Simulation summary

Formula  Case  Functional  Remark  Result
NH-decorated O vacancy near the interface of orthorhombic Hf$_{0.5}$Zr$_{0.5}$O$_{2}$(100) on an amorphous Al$_{2}$O$_{3}$ layer  0.0 Å into the a-Al$_{2}$O$_{3}$ from interface 1  TASK  one site in one model; the glass itself may hold the carrier; the passivant doesn't stay bonded at the defect; the same calculation in HSE06 missed its lab check  transition level above valence band of orthorhombic Hf0.5Zr0.5O2 (+4/+3) 0.52 eV; transition level above valence band of orthorhombic Hf0.5Zr0.5O2 (+3/+2) 0.91 eV
an O vacancy with added F near the interface of orthorhombic Hf0.5Zr0.5O2(100) on amorphous SiO2  1.9 Å into the amorphous SiO2 from interface 1  TASK  one site in one model; the same calculation in HSE06 missed its lab check  transition level above valence band of orthorhombic Hf0.5Zr0.5O2 (+1/-1) 2.75 eV